First-principles data

r2SCAN+rVV10 gives Mn4InCo7Si4 (space group Immm, #71) (near configuration) a density of states within about 0.4 eV of the Fermi level of 0.260 states/eV per atom, a spin polarisation near the Fermi level of 45.11 %, a net spin moment of the cell of 44.17 μB and a largest spin moment on one atom of 3.417 μB.

vdW-DF-C09 predicts that La5Ga2 (space group C2/c, #15) has a density of states within about 0.4 eV of the Fermi level of 1.198 states/eV per atom.